First-principles data

OFR2 predicts that Pb4SO7 [R3] (remark: doubtful: it includes the strain energy of another functional's geometry) has an energy of mixing from PbO2 and PbS2 in the Pa-3 structure of 120.5 meV/atom.
r²SCAN predicts that the (11-20) surface plane of Au1 In1 Sb1 [P3m1] (10.1 Å film) has a surface energy of 0.60 J/m2.
HSE06 gives Cu1 In1 [I4/m] a theoretical band gap of 0.00 eV.
SOGGA gives Hf on the Sc site (next to 7 Cu, 6 Sc and 1 Zn) in Cu5 Sc6 Zn1 [Cmmm] (1 in 18) (remark: doubtful: it includes the strain energy of another functional's geometry) a substitution energy of 0.36 eV.
LDA gives Al on the Ti site in delta′-Ti2N (5% Al) a density of states within about 0.4 eV of the Fermi level of 0.497 states/eV per atom.
HSE06 gives the (110) surface plane of Au1 Ir1 La3 [Cmcm] (11.9 Å film) a work function of 2.79 eV.
PET-OMAD-S (machine-learned potential) predicts that Se4 Sn1 Zn3 [I-42m] has a volume of 25.6 Å³/atom.
PBEsol gives Na on the Ca site (next to 4 Au and 3 Pt) in Au1 Ca2 Pt1 [Amm2] (1 in 12) a density of states within about 0.4 eV of the Fermi level of 0.352 states/eV per atom.
LDA predicts that K2LiRhF6 [Fm-3m] has a mean electron effective mass of 2.86 m_e.
r2SCAN+rVV10 predicts that a neutral Si-on-Ru antisite in RuCo3Ge3Si [R3] (32-atom cell) has a density of states within about 0.4 eV of the Fermi level of 0.410 states/eV per atom, a spin polarisation near the Fermi level of -5.50 %, a net spin moment of the cell of 5.122 μB and a largest spin moment on one atom of 1.077 μB.
MS-B86bl predicts that Ir1 Sr1 Zn2 [R-3m] has a density of states within about 0.2 eV of the Fermi level of 0.566 states/eV per atom and a mean Fermi velocity of 4.261 10⁵ m/s.
PBEsol predicts that Pb2HfZr5O14 [Pm] has a volume of 14.6 Å³/atom.